| crystal | space group | method | remark | bulk-to-shear modulus ratio | longitudinal sound velocity [km s⁻¹] | shear-wave speed c_s [km s⁻¹] | average elastic wave velocity v_m [km s⁻¹] | Θ_D [K] | minimum phonon thermal conductivity [W/m-K] |
|---|---|---|---|---|---|---|---|---|---|
| orthorhombic Sc₂Mo₃O₁₂ | - | r2SCAN | - | 1.39 | 4.59 | 2.78 | 3.07 | 348 | 0.82 |
| SrMnSi₂O₆ | C2/c | r2SCAN+U | - | 1.92 | 6.96 | 3.86 | 4.30 | 557 | 1.5 |
| La₆CO₃N₂ | C2/m | r2SCAN | metallic, and in good metals electrons carry most of the heat | 1.90 | 5.52 | 3.07 | 3.42 | 387 | 0.94 |
| AlSe | P6₃mc | r2SCAN+rVV10 | - | 1.68 | 3.97 | 2.29 | 2.54 | 259 | 0.56 |
| C13H14O3 | P-1 | r2SCAN+rVV10 | - | 2.15 | 3.74 | 2.00 | 2.24 | 323 | 1.0 |
| Sc₄AgZn₃ | P4/mmm | r2SCAN | metallic, and in good metals electrons carry most of the heat | 1.86 | 5.19 | 2.90 | 3.23 | 362 | 0.86 |
| Ba₃Mn₂MoO₉ | P3̄m1 | r2SCAN+U | metallic, and in good metals electrons carry most of the heat | 1.89 | 6.13 | 3.42 | 3.80 | 480 | 1.3 |
| PbZrO₃ | Pnma | r2SCAN | - | 2.32 | 5.63 | 2.95 | 3.30 | 406 | 1.1 |
| V₂RhGa | I4/mmm | r2SCAN | metallic, and in good metals electrons carry most of the heat | 2.13 | 6.22 | 3.34 | 3.73 | 467 | 1.3 |
| Li3UO4 | I4/mmm | r2SCAN+U | - | 1.50 | 5.53 | 3.29 | 3.64 | 496 | 1.4 |
| ordered Mg₀.₅Cd₀.₅Te | Pmn2₁ | r2SCAN+rVV10 | - | 3.14 | 3.46 | 1.64 | 1.84 | 169 | 0.36 |
| ordered Ba₀.₅Ca₀.₅N₂ | C2 | r2SCAN | - | 2.03 | 4.74 | 2.59 | 2.89 | 343 | 0.88 |
| Ca₂Fe₂CP₂ | C2/m | r2SCAN | metallic, and in good metals electrons carry most of the heat | 1.36 | 6.06 | 3.69 | 4.08 | 481 | 1.2 |
| Ba₃Cu₂O₅ | Immm | r2SCAN | - | 2.10 | 5.02 | 2.71 | 3.03 | 356 | 0.91 |
| LaRh₂Al₉ | I4₁/amd | r2SCAN | metallic, and in good metals electrons carry most of the heat | 2.03 | 6.22 | 3.39 | 3.78 | 440 | 1.1 |
| SrLa5Zn6 | Cmmm | r2SCAN | metallic, and in good metals electrons carry most of the heat | 1.83 | 3.60 | 2.03 | 2.25 | 224 | 0.47 |